DFT results

Formula, Case, Method, Remark, Cl-Cl bond length in the molecule [Å], Average in-plane displacement of the opening's nearest atoms away from the guest [Å], Maximum atomic displacement in the sheet [Å], Deformation energy E_def of the sheet [eV], net spin magnetisation [μ_B]
one Cl2 molecule on free-standing monolayer h-BN with a ten-atom hole (two fused rings) whose 8 rim atoms each carry one H, "the relaxed defect's two sides differ, and one is called the upper, at the transition state for passing through", r2SCAN+rVV10, the molecule can also react with the sheet, 1.972, 0.09, 1.44, 0.21, 0.00